Calculated properties

CoNi₂Zn intermetallic [P4/mmm]; PBEsol+DMFT; largest lasting moment of a d shell in the paramagnet: 1.268 μB; largest instantaneous moment of a d shell: 1.683 μB; mass enhancement of the quasiparticles: 3.311
Cr₄Al₃ intermetallic [I4/mmm], +0.8% biaxial strain in the (001) plane; PBEsol+DMFT; largest lasting moment of a d shell in the paramagnet: 0.690 μB; largest instantaneous moment of a d shell: 2.174 μB; mass enhancement of the quasiparticles: 1.619
Ta3NbC5 [Cm]; PBEsol+DMFT; largest lasting moment of a d shell in the paramagnet: 0.060 μB; largest instantaneous moment of a d shell: 1.626 μB; mass enhancement of the quasiparticles: 1.008
H₄FeNBr₃ [P6₃]; PBEsol+DMFT; largest lasting moment of a d shell in the paramagnet: 3.869 μB; largest instantaneous moment of a d shell: 3.887 μB
iron titanium germanide (FeTi₂Ge₂) [P4/mbm]; PBEsol+DMFT; largest lasting moment of a d shell in the paramagnet: 0.924 μB; largest instantaneous moment of a d shell: 1.909 μB; mass enhancement of the quasiparticles: 2.077
TiFe4Zn [F-43m], +1.6% biaxial strain in the (110) plane, other dimensions held; PBEsol+DMFT; largest lasting moment of a d shell in the paramagnet: 1.016 μB; largest instantaneous moment of a d shell: 2.003 μB; mass enhancement of the quasiparticles: 2.465
C₁₀H₂₄Cu₂N₄O₈ [P-1], at 4 GPa; PBEsol+DMFT (remark: not the ground state); largest lasting moment of a d shell in the paramagnet: 0.813 μB; largest instantaneous moment of a d shell: 0.917 μB
manganese phosphide (Mn₄P₃) [C2/m], on the lattice of Mn4As3; PBEsol+DMFT; largest lasting moment of a d shell in the paramagnet: 2.651 μB; largest instantaneous moment of a d shell: 3.038 μB